Simulation summary

At the DFT-PBE level, the (010) surface of Ga2AlP2As (Cm) (3.9 Å film) shows an electron affinity of 3.7 eV.

According to PBE0@PBE, chalcopyrite ZnGeP2 (110) (film thickness 5.8 Å) has an ionization potential of 6.2 eV.